crystal & system & theory & remark & core-level C 1s binding-energy shift (relative to C bonded to 3 H and C in gaseous tBuCOOH) [eV] \\
\hline
dried amorphous SiO2, with strained, exposed Si and 1.4 free OH per nm² & C atom (bonded to 3 H and C; one of 3 alike) of intact adsorbed tBuCOOH, coverage 0.69 per nm² & HSE06 ΔSCF on r²SCAN+rVV10 geometries & not checked against measurements; one small patch, and a learned potential made the glass; the surface is metastable, as it has a lower form; at best metastable, as a reacted form is lower & 0.54 \\